Computed values

LAK on r2SCAN geometries run on amorphous Ga2O3, Ga atom (neighbours O at 1.90, 1.92, 1.93, 2.05 and 2.12 Å; nearest metal Ga at 2.90 Å; 3.71 Å from the defect) at an O vacancy (charge +1; the missing O was bonded to 3 Ga; nearest metals Ga at 1.7 Å, Ga at 2.0 Å, Ga at 2.3 Å, Ga at 3.3 Å and Ga at 3.3 Å) (remark: not checked against measurements; a learned potential made the glass; the isotropic part lacks core polarization; this form is never the stable one in HSE06) finished: isotropic hyperfine parameter for ⁶⁹Ga = 77.0 MHz, principal ⁶⁹Ga hyperfine coupling constant of smallest magnitude = 75.0 MHz, intermediate-magnitude principal value of the ⁶⁹Ga hyperfine tensor = 75.5 MHz, ⁶⁹Ga hyperfine principal value (largest in magnitude) = 80.5 MHz
HSE06 on r2SCAN geometries run on amorphous InGaZnO4 of low density (5.53 g/cm³), Ga atom (neighbours O at 1.85, 1.86, 1.93, 2.01 and 2.18 Å; nearest metal Zn at 2.77 Å; 3.26 Å from the defect) at interstitial H (charge 0; as H on metal; nearest metals Zn at 1.8 Å, Zn at 1.8 Å, Zn at 2.8 Å, Ga at 3.1 Å and Ga at 3.1 Å) (remark: a learned potential made the glass; the structure isn't a minimum in HSE06; this method's Ga and In couplings were 30 to 70% too small in two measured radicals; the isotropic part lacks core polarization; this form is never the stable one in HSE06) finished: isotropic hyperfine parameter for ⁶⁹Ga = -33.7 MHz, principal ⁶⁹Ga hyperfine coupling constant of smallest magnitude = -32.0 MHz, intermediate-magnitude principal value of the ⁶⁹Ga hyperfine tensor = -34.0 MHz, ⁶⁹Ga hyperfine principal value (largest in magnitude) = -34.9 MHz